First-principles data

1. NbTl3S4 (#217): r2SCAN+rVV10 shortest Nb–S bond length 2.28 Å, shortest Tl–S bond length 3.12 Å
2. AgZn2InTe4 (I-42m): r²SCAN (remark: signs depend on the cell's orientation) second-harmonic generation coefficient d14 93.2 pm/V